Computed values

## Cs2B2ZrO6 (R-3m)
B3PW91 results
remark: doubtful: it relaxed to a cell whose proportions differ from the given one's by over 8%
calculated minimum direct energy gap: 5.085 eV

## Zn4Ag4Ge (I4/mmm, #139)
BLYP results
remark: doubtful: it includes the strain energy of another functional's geometry
E_f: 0.1 eV atom⁻¹